Calculated properties

| Crystal | Symmetry | System | Theory | Remark | Volume [Å³/atom] |
|---|---|---|---|---|---|
| HfTaCN | No. 160 | - | DFT-LDA | - | 11.1 |
| ScGaO3 | No. 161 | - | PET-OMAD-S (machine-learned potential) | - | 10.6 |
| ordered Ga0.75Al0.25P | No. 8 | - | GFN1-xTB (tight binding) | - | 22.2 |
| CoAsO3 | No. 161 | +2% biaxial strain in the (0001) plane | MACE-MPA-0 (machine-learned potential) | doubtful: it relaxed to a cell whose proportions differ from the given one's by over 8% | 14.3 |
| ordered W0.5Mo0.5Si2 | No. 67 | - | r2SCAN meta-GGA | - | 13.4 |
| Co4AlLiSe8 | No. 216 | - | RPBE+U | - | 19.7 |
| V2CdAg2O7 | No. 113 | - | PBE+U | - | 17.0 |
| Ni9PtFe2 | No. 123 | - | MACE-MPA-0 (machine-learned potential) | - | 11.5 |